crystal, symmetry, system, method, result
monoclinic Sr2ZnCd3Sn2Si2, No. 5, -, r2SCAN+SOC, theoretical band gap 0.0 eV
tetragonal FeCo2Mg4, No. 139, with the lattice vectors of FeCo2Al4, PBEsol+SOC, "density of states within about 0.2 eV of the Fermi level 1.006 states/eV per atom; largest spin moment on one atom 1.642 μB; largest orbital moment on one atom, in size 0.098 μB"